Simulation summary

## In2AlSb3 [I-4m2], Si on Al's site, in the growth that favours it most
r2SCAN+rVV10 with HSE06 band edges results
defect formation energy at mid-gap: 0.89 eV

## CaP<sub>2</sub>SrZn [#36], Ca-site vacancy, at the allowed chemical potentials that minimize its formation energy
r2SCAN with HSE06 band edges results
defect formation energy at mid-gap: 1.91 eV

## B<sub>2</sub>O<sub>4</sub>Pd [#122], Be at the B position, 8d (1.0, 0.25, 0.12), at the defect's most favourable chemical potentials
r2SCAN with HSE06 band edges results
remark: further charges may be stable
defect formation energy at mid-gap: 0.96 eV

## coesite (O<sub>2</sub>Si), Al at the Si position, at (0.22, 0.41, 0.46), Wyckoff 8f, defect E<sub>form</sub> minimized over allowed chemical potentials
r2SCAN with HSE06 band edges results
remark: further charges may be stable
defect formation energy at mid-gap: 0.27 eV